Ba2 Bi1 Ga11 O20 (space group Cm, No. 8) by DFT (r2SCAN) => energy separation between the two highest valence bands 0.00 eV
Sn1 Te4 Zn2 (space group P-42m, No. 111), 119Sn Mössbauer spectrum by r2SCAN+rVV10 => Sn Mössbauer isomer shift with respect to CaSnO3 or SnO2 1.89 mm/s, nuclear quadrupole splitting of Sn 0.01 mm/s, Vzz(Sn) -0.152 ×10²¹ V/m², η of the EFG at Sn 0.00
YInGe (space group Cmcm) by DFT (r2SCAN) => width of the photon-energy range with hyperbolic dispersion 0.00 eV, interband ε2 averaged over 800–2500 nm 35
CsNa2P (space group Pmmn) by r2SCAN+rVV10 shifted to the HSE06 gap => index of refraction along a at a wavelength of 589 nm 2.79, nb(589 nm) 2.80, nc(589 nm) 3.25